First-principles data

When Nd2ScCrO6 [P21/c] is calculated with r2SCAN+U, the Bader partial charge averaged over Nd sites is 2.19 e, the Bader partial charge averaged over Sc sites is 2.05 e, the Bader partial charge averaged over Cr sites is 1.86 e and the Bader partial charge averaged over O sites is -1.38 e.
We ran r2SCAN+U+rVV10 on VCrInCl6 [P312] and found that its Bader partial charge averaged over In sites is 0.87 e, its Bader partial charge averaged over Cr sites is 1.64 e, its Bader partial charge averaged over V sites is 1.47 e and its Bader partial charge averaged over Cl sites is -0.66 e.